DFT results

NiSi2 (Fm-3m), fluorite structure, uniaxial tension along [110], all other stress components relaxed; r2SCAN; d(Ni–Si) of the most stretched bond at tensile strain ε = 12.5%: 2.461 Å; d(Ni–Si) of the most stretched bond at tensile strain ε = 15%: 2.497 Å